Computed values

Task: estimate the HSE06 result for a neutral rubidium vacancy (site 1 of 2) in Rb₂Mo₃As₃ (space group P-6m2) (32-atom supercell).
Answer: mean density of states in a window of roughly ±0.4 eV centred on E_F 0.351 states/eV per atom